Computed values

* free-standing (101) slab of polar orthorhombic (Pca21) ZrO2 with 8 cation layers, polar direction c, strained -1.5% along both in-plane directions, compensating ions added per 36 Å² cell: 1 OH⁻ on the positive side, 1 H⁺ on the negative side: r²SCAN+rVV10 (remark: not checked against measurements; the bare film is only metastable; sensitive to the arrangement of H) ionization energy shift with respect to the bare film (referenced to the bulk band edge, average of both faces) -0.37 eV
* free-standing (011) slab of polar orthorhombic (Pca21) Hf0.5Zr0.5O2 with 8 cation layers, c-axis polar, Hf and Zr planes alternating, in-plane biaxial strain of +1.5%, 1 × (OH⁻ on +P, H⁺ on −P) per 39 Å² cell: r²SCAN+rVV10 (remark: not checked against measurements; the bare film is only metastable; sensitive to the arrangement of H) ionization energy shift with respect to the bare film (referenced to the bulk band edge, average of both faces) 0.22 eV
* free-standing (011) slab of polar orthorhombic (Pca21) HfO2 with 8 cation layers, bulk P along [001], H2O surface density of 1 per 37 Å² on each of the two faces: one-shot HSE06 on r²SCAN+rVV10 orbitals and geometries (remark: not checked against measurements; the bare film is only metastable; it may have no barrier to the lower form; sensitive to the arrangement of H; only metastable) ionization energy shift with respect to the bare film (referenced to the bulk band edge, average of both faces) 0.67 eV